First-principles data

[PW91] α-Li2O, (110) face, 11.5 Å film: ionisation energy = 4.88 eV
[BLYP+D3(BJ)] orthorhombic LaSO (Cmce), (110) face, 5.4 Å film: ionisation energy = 3.50 eV
[DFT (PBE)] tetragonal Al2GaSbAs2 (I-4m2), (100) face, 8.4 Å film: ionisation energy = 4.91 eV
[DFT (PBE)] rhombohedral Al2AsSb (R3m), (11-20) face, 8.4 Å film: ionisation energy = 5.06 eV